Q: What does DFT-r2SCAN give for the niobium aluminum boride Nb2AlB6 in P6/mmm?
A: The ε″ (interband, 0.5 eV) is 25, the ε″ (interband, 0.75 eV) is 19, the ε″ (interband, 1 eV) is 24, the ε″ (interband, 1.25 eV) is 23, the ε″ (interband, 1.5 eV) is 25 and the ε″ (interband, 2 eV) is 23.

Q: What does DFT-r2SCAN give for La2Mg4FeCu in Amm2?
A: The C11 is 70.6 GPa, the C12 is 43.7 GPa, the C13 is 22.8 GPa, the C22 is 61.0 GPa, the C23 is 34.2 GPa and the C33 is 79.6 GPa.

Task: estimate the DFT-r2SCAN result for VFeAs2 in Pmc21.
Answer: ρλ along the worst axis 168 ×10⁻¹⁶ Ω m²

Q: What does DFT-r2SCAN give for the lanthanum nickel germanide LaNi2Ge2 in P4/nmm?
A: The EFG tensor eigenvalue V_zz for La is 3.52 ×10²¹ V/m², the asymmetry parameter η of the La EFG tensor is 0.00, the magnitude of C_Q(La) is 17.5 MHz and the highest La NQR frequency is 3.76 MHz.

Task: estimate the DFT-r2SCAN result for the calcium nickel platinum boride Ca3Ni6PtB2 in R-3m.
Answer: Bader partial charge averaged over Ca sites 1.31 e, Bader partial charge averaged over Ni sites -0.32 e, Bader partial charge averaged over Pt sites -1.37 e and Bader partial charge averaged over B sites -0.31 e

Q: What does DFT-r2SCAN give for the lithium cadmium gallium oxide LiCd2GaO4 in I-4?
A: The ab-plane effective electron mass is 0.28 m0 and the effective mass of electrons along the crystallographic c axis is 0.29 m0.

Q: What does DFT-r2SCAN give for Sr2Pd6Ge in C2/m?
A: The ⟨V_Bader⟩(Sr) is 17.1 Å^3, the ⟨V_Bader⟩(Pd) is 20.3 Å^3 and the ⟨V_Bader⟩(Ge) is 15.7 Å^3.

Task: estimate the DFT-r2SCAN result for Ni4GaSi in Pmc21.
Answer: ε″ (interband, 0.5 eV) 61, ε″ (interband, 0.75 eV) 79, ε″ (interband, 1 eV) 55, ε″ (interband, 1.25 eV) 33, ε″ (interband, 1.5 eV) 25 and ε″ (interband, 2 eV) 16

Q: What does r2SCAN+rVV10 give for As1 N1 P2 Sr6 in P21/c?
A: The modulus of rigidity is 19.6 GPa, the modulus of elasticity is 51.2 GPa, the ν is 0.30, the calculated density is 3.81 g/cm³, the bulk modulus (K) is 42.8 GPa and the elastic anisotropy (universal index) is 0.83.

Task: estimate the r2SCAN+rVV10 result for Cl6 Rb1 Sb1 in C2/c.
Answer: V/N 27.3 A^3/atom

Q: What does DFT-r2SCAN give for intermetallic NiIr2Zn4 in I4/mmm?
A: The modulus of rigidity is 77.4 GPa, the modulus of elasticity is 202 GPa, the ν is 0.31, the calculated density is 11.7 g/cm³, the bulk modulus (K) is 172 GPa and the elastic anisotropy (universal index) is 1.2.

Q: What does DFT-r2SCAN give for the titanium gallium carbide Ti6Ga2C in P4/mmm?
A: The formation enthalpy is -0.54 eV per atom.

Q: What does DFT-r2SCAN give for the plutonium ruthenium platinum silicide Pu2RuPt3Si4 in P-4m2?
A: The Pu 6d orbital occupancy per atom is 2.6, the E_F-referenced center of mass of the occupied Pu 6d partial DOS is -3.68 eV, the Pu 5f orbital occupancy per atom is 5.3, the E_F-referenced center of mass of the occupied Pu 5f partial DOS is -1.22 eV, the Ru 4d orbital occupancy per atom is 7.5 and the E_F-referenced center of mass of the occupied Ru 4d partial DOS is -2.65 eV.

Task: estimate the r2SCAN+U result for the magnesium iron chromium oxide Mg14FeCrO16 in Pmmm.
Answer: modulus of rigidity 118 GPa, modulus of elasticity 286 GPa, ν 0.21, calculated density 3.86 g/cm³, bulk modulus (K) 167 GPa and elastic anisotropy (universal index) 0.20

Q: What does DFT-r2SCAN give for the sodium neodymium osmium oxide NaNd2OsO6 in P21/c?
A: The electron effective mass along [010] is 1.7 m0 and the m_e* at 5° from the ab-plane normal is 13 m0.

Task: estimate the DFT-r2SCAN result for Sr3Ca7Au4 in C2/m.
Answer: plasma frequency ω_p 2.41 eV, r.m.s. Fermi speed 3.05 ×10⁵ m/s, ρ_0 × λ 28.0 ×10⁻¹⁶ Ω m², ω_p,min 1.93 eV, largest principal plasma frequency 2.72 eV and ρλ along the most favorable axis 23.5 ×10⁻¹⁶ Ω m²

Task: estimate the DFT-r2SCAN result for ZrPt4Al3 in R-3m.
Answer: 400–700 nm absorption cross section per volume of a sphere in water in the small-particle limit 19 μm²/μm³ and 700–1350 nm absorption cross section per volume of a sphere in water in the small-particle limit 4.2 μm²/μm³

Q: What does DFT-r2SCAN give for the vanadium tungsten boride V2WB6 in P6/mmm?
A: The spectral reflectance R(λ) at 450 nm is 50 %, the spectral reflectance R(λ) at 550 nm is 60 %, the spectral reflectance R(λ) at 633 nm is 70 % and the spectral reflectance R(λ) at 650 nm is 73 %.

Task: estimate the DFT-r2SCAN result for HfP2 in I4/mcm.
Answer: Hf 5d orbital occupancy per atom 3.0, E_F-referenced center of mass of the occupied Hf 5d partial DOS -3.47 eV, P 3p orbital occupancy per atom 3.6 and E_F-referenced center of mass of the occupied P 3p partial DOS -3.64 eV

Q: What does DFT-r2SCAN give for Y12Co6Pt in Im-3?
A: The formation enthalpy is -0.15 eV per atom.

Q: What does DFT-r2SCAN give for intermetallic TaNb4Ga3 in I4/mcm?
A: The mean imaginary dielectric constant ε₂ due to interband transitions at wavelengths of 800 to 2500 nm is 38.

Q: What does r2SCAN+rVV10 give for the sodium osmium bromide NaOsBr5 in C2/c?
A: The electron effective mass at 3° from the c axis is 3.4 m0, the effective mass of electrons at an angle of 3° to the normal of the (100) plane is 17 m0 and the electron effective mass along [010] is 36 m0.

Task: estimate the DFT-r2SCAN result for the lithium promethium holmium sulfide Li3PmHo2S6 in C2/m.
Answer: nearest-neighbour bond length d(Li–S) 2.66 Å, nearest-neighbour bond length d(Ho–S) 2.72 Å and nearest-neighbour bond length d(Pm–S) 2.80 Å

Task: estimate the DFT-r2SCAN result for the tantalum boride Ta8B11 in Imm2.
Answer: bulk modulus 303 GPa